crystal  space group  system  method  result  measured
hexagonal Zr2N2Te  #194  P = 10 GPa  DFT (r2SCAN)  lattice parameter a 3.636 Å; lattice parameter c 13.75 Å; density 7.132 g/cm³; average nearest-neighbor distance 2.312 Å; minimum first-shell distance around Te 3.014 Å; longest Te bond length in the first coordination shell 3.636 Å  -
MgTaCo2  P4/mmm  -  DFT (r2SCAN)  lattice parameter a 3.040 Å; lattice parameter c 6.200 Å; density 9.366 g/cm³; average nearest-neighbor distance 2.608 Å; minimum first-shell distance around Mg 2.743 Å; longest Mg bond length in the first coordination shell 3.100 Å  -
α-Bi  -  (11-20)-plane biaxial strain: -1.6%  DFT (r2SCAN)  lattice parameter a 4.493 Å; lattice parameter c 12.17 Å; density 9.659 g/cm³; average nearest-neighbor distance 3.062 Å; minimum first-shell distance around Bi 3.062 Å; longest Bi bond length in the first coordination shell 3.604 Å  unstrained Bi (R-3m): density = 9.808 g/cm³ (298 K); unstrained Bi (hexagonal axes, R-3m): a = 4.546, c = 11.862 Å (298 K, asymmetric X-ray film method)
monoclinic ScGaN2  #10  -  DFT (r2SCAN)  lattice parameter a 5.324 Å; b lattice parameter 3.098 Å; lattice parameter c 7.590 Å; density 5.679 g/cm³; average nearest-neighbor distance 2.141 Å; conventional unit cell angle β 91.00 degrees  -